DFT results

We ran WC on the Pd-Au-Li compound Pd6AuLi (No. 123) and found that its calculated band gap is 0.00 eV.
When ordered Mg0.5Cd0.5Se (No. 38) is calculated with DSH, the calculated band gap is 2.93 eV.
When COTe (No. 160) is calculated with LC-ωPBE, the calculated band gap is 8.89 eV.
We ran GGA-PBEsol on the titanium gallium selenide Ti6Ga2Se (No. 225) and found that its calculated band gap is 0.20 eV.
When Sc8Ge4P (No. 166) (at 5 GPa) is calculated with GGA-PBEsol, the calculated band gap is 0.00 eV.
We ran r²SCAN on the chromium cobalt germanide Cr2CoGe (No. 216) (remark: doubtful) and found that its calculated band gap is 0.00 eV.
When the lithium bismuth niobium oxide LiBi2NbO6 (No. 146) (R3 order with 71% unlike pairs) is calculated with LDA (remark: doubtful: a label or description may not fit the structure that was computed), the calculated band gap is 2.93 eV.
We ran TASK on SbNS2Cl6 (No. 71) and found that its calculated band gap is 2.41 eV.
Measurements on unstrained SiO2 (amorphous, fused silica) find a band gap of 9.0 eV (298 K). We ran DD-r²SCANH on moganite (SiO2) (C2/c) (-1.5% uniaxial strain along [100]) and found that its calculated band gap is 10.40 eV.
We ran HSE06 on Hf2ZrMo3N6 (P-62m) and found that its calculated band gap is 0.00 eV.
When the Ti-V-Cu compound TiVCu (No. 65) is calculated with r²SCAN, the calculated band gap is 0.00 eV.
We ran r²SCAN+D3(BJ) on ordered ZrPtSe3.5Te0.5 (No. 156) (+1.2% shear strain between [1-100] and [11-20]) and found that its calculated band gap is 0.00 eV.
When the silver chromium tin sulfide Ag2Cr2SnS6 (No. 15) is calculated with GGA-PBEsol, the calculated band gap is 0.43 eV.
We ran HISS on the indium iron gallium fluoride InFeGaF6 (No. 5) (spins up-down-up-down) and found that its calculated band gap is 4.84 eV.
We ran HSE06 on the strontium calcium tungsten oxide SrCaWO5 (No. 1) and found that its calculated band gap is 5.23 eV.
When the scandium iron gallium carbide Sc2FeGaC (No. 123) is calculated with vdW-DF2, the calculated band gap is 0.00 eV.